Calculated properties

- Fe₄Pt (I4/m), uud spin arrangement: r2SCAN meta-GGA (remark: doubtful) energy relative to the FM-initialized state 500.5 meV per Fe atom
- Pb₃CdSe₄ (Amm2), 1 GPa: rev-vdW-DF2 E_onset (α = 10 μm⁻¹) 1.380 eV, spectral reflectance at 589 nm 50.96 %, index of refraction at 589 nm 4.877, index of refraction at 193 nm 1.012, Im(ñ) at 193 nm 1.717
- ordered Ga₀.₂₅Al₀.₇₅P₀.₇₅As₀.₂₅ (P3m1): DFT (PBEsol) compression modulus 82 GPa
- Cu3VSe4 (Pmn21): MACE-MPA-0 (machine-learned potential) formation energy -0.34 eV per atom
- Y₂Pt₃Pd₃ (Pmmm), at the lattice parameters of Sc₂Pt₃Pd₃: LAK calculated electronic band gap 0.00 eV
- Cs₃SbBr₆ (Fm3̄m): r2SCAN meta-GGA formation energy -1.60 eV per atom
- MgMnRh2 (R-3m): MS-B86bl calculated electronic band gap 0.00 eV
- Ag2MgGeSe3Te (Cm): r2SCAN meta-GGA volume per atom 27.2 Å³/atom
- ordered Sr₀.₅Ca₀.₅Co₄Sn₂ (I422): TPSS magnetic moment per atom 0.82 μ_B/atom
- Bi₂Te₃O₁₀ (C2/c): HSE06 hybrid DFT calculated Eg^dir 4.090 eV
- Cs₂TeO₂F₄ (I4/mmm), 4 GPa: r2SCAN meta-GGA calculated Eg^dir 3.909 eV
- Fe₂PtB₂ (P4/mbm): PBEsol+SOC magnetic moment per atom 0.76 μ_B/atom
- C₁₆H₂₂Br₆F₂N₂Pb (P1̄): BEEF-vdW volume per atom 14.0 Å³/atom
- YInOSe2 (P4/nmm): RS-DDH calculated Eg^dir 1.487 eV
- stannite Cu₂ZnSnS₄, under uniaxial strain of +0.75% in the [110] direction: BEEF-vdW strain energy 0.255 meV/atom, σ_uniaxial (tensile > 0) 0.578 GPa
- ErP (Fm3̄m), (110) biaxial strain, ε = +2.4%: PET-OMat-S (machine-learned potential) (remark: not the ground state) strain energy 13.72 meV/atom, ⟨σ∥⟩ (tension positive) 4.039 GPa
- ordered In₀.₇₅Al₀.₂₅P₀.₅Sb₀.₅ (P3m1), at the lattice parameters of In₃AlAs₂Sb₂: r2SCAN meta-GGA calculated electronic band gap 0.00 eV
- LaMnSi2 (Cmcm): DFT (PBEsol) isotropic aggregate VP 6.115 km/s, polycrystalline shear wave velocity 3.606 km/s, θD^el 454.3 K
- Ba₂Pt₂Pd₂P₃ (I4̄m2): AM05 calculated electronic band gap 0.00 eV
- NaLaZr2O6 (R3), -0.75% uniaxial strain along [1-100]: HSE06 hybrid DFT volume per atom 13.5 Å³/atom
- MgCd2Hg2Te5 (Imm2), +4.5% biaxial strain in the (001) plane, other dimensions held: GW (G0W0 from r2SCAN) calculated Eg^dir 0.644 eV
- Sc₂S₂Te (P3̄m1): CAM-B3LYP calculated Eg^dir 4.698 eV
- ZnMg₅Se₄Te₂ (P3m1): HSE06 hybrid DFT CBM effective mass 0.21 m₀
- C₁₆H₄Cl₄N₄ (P1̄), +1% (001) biaxial strain, out-of-plane dimension fixed: PBE0 calculated Eg^dir 3.040 eV